Calculated properties

DFT (PBE) predicts that a two-dimensional structure of ZrSnTi2Se8 has an E_mix (reference: ZrTiSe4 and SnTiSe4 sheets of the same type) of 14.60 meV per atom.